DFT results

O_i near the SiO2/4H-SiC interface, polar (0001) and (000-1) faces, 2.2 Å into the 4H-SiC from interface 2, the C face, (000-1), of 4H-SiC against SiO2, bonded to 3 Si at charge +2, bonded to 1 C + 2 Si at charge -2 by HSE06 hybrid DFT (remark: one site in one model; a metastable level; involves a charge that breaks a bond of the interface's own; this method missed its lab check) => thermodynamic transition level ε(-1/-2) relative to the valence band maximum of amorphous SiO2 5.34 eV, trap depth below the conduction band of amorphous SiO2, -1/-2 transition 2.13 eV